Calculated properties

When the etch step (*N)2(*NH)Si(NH2) + HF(g) + H2O(g) → (*N)(*NH)SiF(NH2) + *NH + H2O(g) (HF breaking the Si-N back bond (to *N), with H2O as the proton's relay) on β-Si3N4(0001) with 6.0 × 10^14 cm⁻² NH2 and 6.0 × 10^14 cm⁻² NH (lateral cell area of 1.50 nm²) is calculated with ωB97M-V//r²SCAN+rVV10 (remark: not checked against measurements), the combined adsorption energy of the two reactant molecules before reaction (negative = exothermic) is -1.31 eV, the reaction energy from the separated reactants to the separated products is 0.66 eV, the ΔE (separated reactants → separated products, best site) is -0.28 eV and the ΔE from separated reactants to adsorbed products, prior to desorption is 0.14 eV.

We ran LAK on r²SCAN geometries on an O atom (bonded to 3 In and 1 Zn at 1.88 to 2.19 Å) in amorphous In-Ga-Zn-O (In:Ga:Zn = 3:1:1) (defect-free, melt-quenched sample 8) (remark: such values missed their lab check; a learned potential made the glass; the sign means little, as η is near 1) and found that its C_Q(¹⁷O) is -1.37 MHz.

When SiBr2Cl2 adsorbed on Si-terminated ZrSi2(021) (axes c < a < b) is calculated with rev-vdW-DF2 (remark: this method missed its lab check), the surface binding energy of the adsorbate, E_b (negative if bound) is -0.45 eV and the energy of formation from HCl(g), SiH4(g), HBr(g) and H2(g) is -3.52 eV.

When a Mn substitutional on Te in α-tellurium(IV) oxide is calculated with HSE06 (remark: less sure for a partly filled d or f shell; a charge may not be stable; the host's gap may be too narrow; this method missed its lab check), the ε(3+/2+) − E_v is 0.02 eV, the E_c − ε(3+/2+) is 4.18 eV, the ε(2+/0) − E_v is 0.14 eV and the E_c − ε(2+/0) is 4.05 eV.

We ran r²SCAN-D4//ωB97X-D3(BJ) on the gas-phase dissociation MoO2(NH2)(iPr-amd) → MoO(NH2)(iPr-amd) + O (iPr-amd: N,N'-diisopropylacetamidinato) (remark: not checked against measurements) and found that its BDE at 0 K is 6.19 eV.

When a Cl atom (in Cl2HSi; bonded to Si; Cl-Si 2.02 Å) of reacted SiHCl3 (split into Cl2HSi (on O) and Cl (on In)) on bare bixbyite In2O3(111) (coverage 0.56 per nm²) is calculated with r²SCAN ΔSCF on r²SCAN+rVV10 geometries (remark: not checked against measurements; other products may be lower), the Cl 2p3/2 binding energy minus that of Cl bonded to Si in gaseous SiHCl3 is -0.93 eV, the initial-state contribution to the chlorine 2p3/2 chemical shift from chlorine bonded to silicon in SiHCl3 vapour is 0.12 eV and the Cl 2p3/2 BE shift due to final-state effects, referenced to Cl bound to Si in SiHCl3 vapor is -1.05 eV.

We ran r²SCAN molecular dynamics on a recoil event initiated on the nitrogen sublattice of gallium mononitride (P63mc) (wurtzite-type, 192-atom supercell at 0 K, one trajectory, recoil atom 4-fold coordinated by Ga, launched with 17.2 eV along [-1 0.57 0.43 0.55], 33° from head-on with a bonding partner, Ga atom 1.6 Å along the launch line and 1.1 Å off it) and found that its PKA kinetic energy at t = 27.06 fs is 2.06 eV, its PKA kinetic energy at t = 39.56 fs is 0.77 eV, its PKA kinetic energy at t = 58.59 fs is 1.23 eV, its PKA kinetic energy at t = 86.89 fs is 0.53 eV, its PKA kinetic energy at t = 132.47 fs is 0.13 eV and its PKA kinetic energy at t = 195.63 fs is 0.11 eV.

We ran r²SCAN on r²SCAN+rVV10 geometries on a surface F atom (bonded to Hf; 0.5 Å below the adsorbate-free surface's top heavy atom) beside intact adsorbed H2O on surface-fluorinated (-111)-oriented monoclinic HfO2 (fluorine areal density 18.3 nm⁻²) (coverage 0.76 × 10¹⁴ cm⁻²) (remark: the surface is metastable, as it has a lower form; a bond of the surface opens) and found that its F Bader charge (ground state) is -0.68 e and its Bader atomic charge q(F) in the core-hole final state, hole charge counted is 0.04 e.

When gaseous IrCl(PF3)2 (name: chlorobis(trifluorophosphine)iridium) is calculated with G0W0@ωB97X-D3(BJ)//ωB97X-D3(BJ) (remark: not checked against measurements), the binding energy of occupied level 13 counted down from the HOMO, degenerate levels counted once is 19.2 eV, the binding energy of occupied level 14 counted down from the HOMO, degenerate levels counted once is 19.9 eV, the binding energy of occupied level 15 counted down from the HOMO, degenerate levels counted once is 20.2 eV, the binding energy of occupied level 16 counted down from the HOMO, degenerate levels counted once is 20.4 eV, the binding energy of occupied level 17 counted down from the HOMO, degenerate levels counted once is 23.2 eV and the binding energy of occupied level 18 counted down from the HOMO, degenerate levels counted once is 23.5 eV.

We ran r²SCAN+rVV10 on a 2-atom Fe cluster on TiN(111) terminated by a complete NH layer at the positions of the next N layer (lowest-energy geometry found, no chemical reaction with the support) (remark: this method missed its lab check; rests on an intact structure that is metastable against reacting with the surface; its magnetic state differs between methods; an idealized termination) and found that its energy per atom to break the cluster up completely into isolated adatoms on the surface is 0.01 eV, its energy required to detach a single atom from the cluster onto the bare surface as an isolated adatom is 0.02 eV, its formation energy per metal atom (reference: bulk metal) is 2.00 eV and its mean adsorption energy per atom relative to free atoms (positive = exothermic) is 2.88 eV.

We ran optB88-vdW//rev-vdW-DF2 on SiH3N(CH3)2/C54-TiSi2(111) (Si termination, Br precoverage 8.8 nm⁻²) (simulation cell of 1.36 nm² in the surface plane) (remark: the same calculation in rev-vdW-DF2 missed its lab check on clean surfaces; the surface itself rearranges; an adsorbed state may be short-lived; it may split as it lands; the layer has a lower arrangement that the search missed; may include a further rebuilding of the surface; the layer is metastable) and found that its surface binding energy of the adsorbate, E_b (negative if bound) is -0.62 eV.

We ran optB88-vdW//rev-vdW-DF2 on the surface reaction AlH2Cl_ads → AlHCl_ads + H_ads on RuAl(110), Al/Ru termination (remark: the same calculation in rev-vdW-DF2 missed its lab check) and found that its barrier height from the adsorbed reactant to the transition state is 0.03 eV and its transition-state energy referenced to the vapour-phase reactant is -3.63 eV.